Calculated properties

LiCaP in P6₃/mmc was studied in DFT (LDA), where its formation energy equals -1.1 eV per atom.
HgGa₄P₄S in R3m was studied in AM05 (remark: doubtful: it includes the strain energy of another functional's geometry), where its formation energy equals -0.4 eV per atom.
Ti₄N in Pm3̄m was studied in LAK, where its formation energy equals -0.8 eV per atom.
Rb₅NaC₂O₆F₂ in Pm was studied in DFT (r2SCAN), where its formation energy equals -2.1 eV per atom.
Within hybrid DFT (HSE06), ScAlRh₂ in Fm3̄m is found to have a formation energy of -1.4 eV per atom.
Within DFT (PBEsol), La2Se2HF in P-6m2 is found to have a formation energy of -2.3 eV per atom.
Within hybrid DFT (HSE06), InCu4Sn in F-43m is found to have a formation energy of 0.0 eV per atom.
Within DFT (r2SCAN), Fr3At2IBr3Cl3 in Cm is found to have a formation energy of -1.3 eV per atom.
Within r²SCAN+D3(BJ)+SOC, Cd₂HgZnSe₃S in Pmm2 is found to have a formation energy of -0.7 eV per atom.
ruthenium monoboride (RuB) in P6̄m2 was studied in RPA@r²SCAN, where its formation energy equals -0.3 eV per atom.
Within DFT (PBEsol), Sc3PdNi2 in P4/mmm is found to have a formation energy of -0.6 eV per atom.
Within PET-OMAD-S (machine-learned potential), YPd₅Sn in P4/mmm is found to have a formation energy of -0.7 eV per atom.
V₂MoRh in P4/mmm was studied in hybrid DFT (HSE06), where its formation energy equals -0.3 eV per atom.
Within hybrid DFT (HSE06), Nb2VCu in Ama2 (remark: doubtful: it includes the strain energy of another functional's geometry) is found to have a formation energy of 0.1 eV per atom.
Within DFT (LDA), Pb₂MgSSe₂ in Imm2 is found to have a formation energy of -0.8 eV per atom.
Within MACE-MPA-0 (machine-learned potential), Ti₄Cr₄CN₃ in I4mm is found to have a formation energy of -1.0 eV per atom.
Within hybrid DFT (HSE06), ZrNi₂P₂ in I4/mmm (remark: doubtful: it includes the strain energy of another functional's geometry) is found to have a formation energy of -1.0 eV per atom.
Within DFT (PBEsol), Mg₂CdZnTe₄ in I4̄ is found to have a formation energy of -0.6 eV per atom.
Sn2GePb5 in Pm was studied in PET-MAD-S 1.6 (machine-learned potential), where its formation energy equals 0.2 eV per atom.
Within r²SCAN+rVV10, K2Ca2I5Br in P1 is found to have a formation energy of -2.1 eV per atom.
Li₂CuSn in F4̄3m was studied in DFT (PBEsol), where its formation energy equals -0.3 eV per atom.
Within DFT (PBEsol), Zn₄SeS₂Te in I4̄ is found to have a formation energy of -0.7 eV per atom.
Sn2SiSe6 in R-3 was studied in DFT (LDA) (remark: doubtful: it includes the strain energy of another functional's geometry), where its formation energy equals -0.3 eV per atom.
Within DFT (PBEsol), CdHg₂Zn₂S₅ in R3m is found to have a formation energy of -0.5 eV per atom.